Mg2PtPd3 (Cmmm), (010) surface, 6.1 Å film by HSE06 (remark: doubtful: it includes the strain energy of another functional's geometry) -> surface energy σ 1.35 J/m^2
La2Zr3Zn2 (R3m), (11-20) facet, 10.2 Å slab by r2SCAN -> surface energy σ 1.18 J/m^2
ullmannite-type IrSbSe, (001) facet, 9.3 Å slab by HSE06 -> surface energy σ 1.25 J/m^2
BaAgF5 (P-1), (100) facet, 8.3 Å slab by HSE06 -> surface energy σ 0.33 J/m^2
Ta5Mo4Ni (P4/mmm), (101) facet, 9.4 Å slab by PBEsol -> surface energy σ 3.43 J/m^2
MnIr3Al2 (P-3m1), (10-10) facet, 14.7 Å slab by PBEsol -> surface energy σ 2.65 J/m^2
YAgSSe (R-3m), (0001) surface, 10.9 Å film by LDA -> surface energy σ 0.49 J/m^2
MnHfSb2 (P-3m1), (10-10) facet, 13.7 Å slab by PBEsol -> surface energy σ 1.10 J/m^2
ordered Hg0.25Zn0.75S (P3m1), (11-20) facet, 7.7 Å slab by LDA (remark: doubtful: it includes the strain energy of another functional's geometry) -> surface energy σ 0.46 J/m^2
Au2Ag3 (R-3m), (0001) facet, 11.8 Å slab by PBEsol -> surface energy σ 1.14 J/m^2
ordered CdSe0.6Te0.4 (R3m), (010) facet, 8.8 Å slab by AM05 (remark: doubtful: it includes the strain energy of another functional's geometry) -> surface energy σ 0.27 J/m^2
RaFAt (P4/nmm), (101) facet, 8.3 Å slab by PBEsol -> surface energy σ 0.35 J/m^2
SrAgAl2Si (Imm2), (100) facet, 6.3 Å slab by PET-OMat-S (machine-learned potential) -> surface energy σ 0.86 J/m^2
Ti2Co2Cu (P4/mbm), (100) facet, 6.7 Å slab by PET-OMat-S (machine-learned potential) -> surface energy σ 1.97 J/m^2
FeAsSe (P21/c), (001) surface, 10.8 Å film by r2SCAN (remark: doubtful: the cells may differ in a second way, such as a distortion that only some of them made, so their differences needn't come from the stated change) -> surface energy σ 0.84 J/m^2
CuIrS2 (R-3m), (11-20) facet, 7.1 Å slab by HSE12s (remark: doubtful: it includes the strain energy of another functional's geometry) -> surface energy σ 1.13 J/m^2